First-principles data

When the (101̄0) facet of MgSr₅ (P6̄2m, No. 189) (12.1 Å thick) is calculated with r2SCAN meta-GGA, the work function is 2.57 eV.
We ran DFT (PBEsol) on ordered K₀.₂₅Na₁.₇₅O (Imm2, No. 44) (remark: doubtful) and found that its hole mass (harmonic mean over directions) is 4.360 m_e.